{"formula": "GaAl(BO3)2", "sg": "P2/c", "xc": "r²SCAN", "formation energy from the elements [eV per atom]": -2.65}